{"formula": "monoclinic LiNiI₄", "sg": "P2/m", "xc": "r2SCAN-L", "net moment [μB/atom]": 0.2}
{"formula": "alpha-Fe₂O₃", "case": "+3.38% shear strain between [11-20] and [0001]", "xc": "DFT (PBEsol)", "net moment [μB/atom]": 0.4, "measured": "unstrained Fe2O3 (α (hematite), R-3c): saturation moment per atom 0.002 μB (in a saturating field, along perpendicular to [111], weak ferromagnetic moment of canted antiferromagnet)"}
{"formula": "orthorhombic Fe₅Pt₄Pd", "sg": "Pmmm", "case": "at 4 GPa", "xc": "DFT (PBEsol)", "net moment [μB/atom]": 1.6}
{"formula": "orthorhombic CsLiFeS₂", "sg": "Cmme", "case": "spins parallel", "xc": "DFT (PBEsol)", "net moment [μB/atom]": 0.8}